| formula | symmetry | case | method | result |
|---|---|---|---|---|
| zirconium telluride (ZrTe2) | - | nanosheet, uniaxial strain εxx = +0.5%, x ∥ shortest lattice vector | PET-OMAD-S (machine-learned potential) | energy relative to the unstrained cell 0.182 meV/atom; uniaxial stress, positive in tension 0.241 N/m |
| wurtzite AlSb | - | biaxially strained by +2.25% in the (0001) plane, cell otherwise fixed | CHGNet 0.3.0+D3(BJ) (machine-learned potential) | energy relative to the unstrained cell 9.115 meV/atom; mean in-plane stress, positive in tension 2.180 GPa |
| gallium aluminum nitride (GaAl2N3) | No. 156 | ε_biax = +1% in the (11-20) plane | PET-OMat-S (machine-learned potential) | energy relative to the unstrained cell 2.798 meV/atom; mean in-plane stress, positive in tension 4.056 GPa |
| ClCu3S3Te | No. 160 | ε_biax = -2.4% in the (10-10) plane | CHGNet 0.3.0 (machine-learned potential) | energy relative to the unstrained cell 2.254 meV/atom; mean in-plane stress, positive in tension -0.756 GPa |